First-principles data

K₂Ca₂Si₂O₇ (P-31m, No. 162) / r2SCAN meta-GGA / density 3.10 g/cm³ / energy above competing phases 11 meV/atom / cohesive energy 5.65 eV/atom
LaCuOS (P4/nmm, No. 129) / r2SCAN meta-GGA / density 6.17 g/cm³ / energy above competing phases -22 meV/atom / cohesive energy 5.67 eV/atom [expt.: density 6.14 g/cm³ (measured density)]
SrNi2V2O8 (I41cd) / r2SCAN+U / density 4.67 g/cm³ / energy above competing phases -8 meV/atom
HfCoGe2 (P4/nmm) / r2SCAN meta-GGA / density 10.07 g/cm³ / energy above competing phases 38 meV/atom / cohesive energy 5.15 eV/atom / states at Fermi level 0.40 per eV per atom
KBaTa₂O₆ (potassium barium tantalum oxide) (Fm-3m, No. 225) / r2SCAN meta-GGA / density 7.97 g/cm³ / energy above competing phases 1 meV/atom / cohesive energy 6.65 eV/atom / states at Fermi level 0.18 per eV per atom
YSc₂N₃ (yttrium scandium nitride) (P-3m1, No. 164) / r2SCAN meta-GGA / density 4.91 g/cm³ / energy above competing phases 54 meV/atom / cohesive energy 6.48 eV/atom
Fe₅Ge₂B (I4/mcm, No. 140) / r2SCAN meta-GGA / density 7.96 g/cm³ / energy above competing phases 115 meV/atom / cohesive energy 4.67 eV/atom / states at Fermi level 0.65 per eV per atom
Zr₃Ge₂ (zirconium germanide) (P4/mbm, No. 127) / r2SCAN meta-GGA / density 7.14 g/cm³ / energy above competing phases -3 meV/atom / cohesive energy 5.86 eV/atom / states at Fermi level 0.76 per eV per atom
Sc-Mg-Ga compound Sc₂MgGa₂ (P4/mbm, No. 127) / r2SCAN meta-GGA / density 4.24 g/cm³ / energy above competing phases -8 meV/atom / cohesive energy 3.66 eV/atom / states at Fermi level 0.60 per eV per atom
LiVOF₃ (P2₁, No. 4) / r2SCAN+U / density 3.12 g/cm³ / energy above competing phases 12 meV/atom
Si₂BP (P-4m2, No. 115) / HSE06 hybrid DFT / density 2.68 g/cm³ / energy above competing phases 70 meV/atom
Li3Ga2 (R-3m) / r2SCAN meta-GGA / density 3.57 g/cm³ / energy above competing phases -3 meV/atom / cohesive energy 2.44 eV/atom / states at Fermi level 0.18 per eV per atom
Li-Sr-Ag compound Li₃Sr₃Ag (Imm2, No. 44) / r2SCAN meta-GGA / density 2.69 g/cm³ / energy above competing phases 33 meV/atom / states at Fermi level 0.64 per eV per atom
ZrCuSiAs-type LaZnAsO (P4/nmm, No. 129) / r2SCAN meta-GGA / density 6.44 g/cm³ / energy above competing phases -132 meV/atom / cohesive energy 4.86 eV/atom
Hf2Si (I4/mcm) / optB86b-vdW / density 11.57 g/cm³ / energy above competing phases -65 meV/atom / states at Fermi level 0.43 per eV per atom [expt.: density 11.685 g/cm³ (X-ray)]
Fe-Sn compound Fe₅Sn (P-3m1, No. 164) / r2SCAN meta-GGA / density 8.38 g/cm³ / energy above competing phases 52 meV/atom / cohesive energy 4.37 eV/atom / states at Fermi level 0.56 per eV per atom
La-Cu compound La₄Cu (I4/m, No. 87) / r2SCAN meta-GGA / density 6.29 g/cm³ / energy above competing phases 5 meV/atom / cohesive energy 3.99 eV/atom / states at Fermi level 1.00 per eV per atom
CoSbS (P2₁3, No. 198) / r2SCAN meta-GGA / density 7.12 g/cm³ / energy above competing phases 21 meV/atom / cohesive energy 3.73 eV/atom [expt.: density 7.08 g/cm³ (ullmannite type, 298 K, high-pressure modification, X-ray density)]
YRuB₂ (yttrium ruthenium boride) (Pnma, No. 62) / r2SCAN meta-GGA / density 7.06 g/cm³ / energy above competing phases 2 meV/atom / cohesive energy 6.35 eV/atom / states at Fermi level 0.63 per eV per atom
Tm₃B₅O₁₂ (Pmna, No. 53) / DFT (PBEsol) / density 6.95 g/cm³ / energy above competing phases 4 meV/atom
LaGeBi (Cmcm, No. 63) / DFT-LDA / density 8.67 g/cm³ / energy above competing phases 7 meV/atom / states at Fermi level 0.32 per eV per atom
SrCaAl2Si2N6 (P1) / r2SCAN meta-GGA / density 3.71 g/cm³ / energy above competing phases 12 meV/atom / cohesive energy 5.58 eV/atom
LiBa₃Zr₅Ta₃O₂₁ (Cmc2₁, No. 36) / r2SCAN meta-GGA / density 6.25 g/cm³ / energy above competing phases 42 meV/atom / cohesive energy 7.05 eV/atom
LiCaAs (lithium calcium arsenide) (Pnma, No. 62) / vdW-DF-cx / density 3.34 g/cm³ / energy above competing phases -86 meV/atom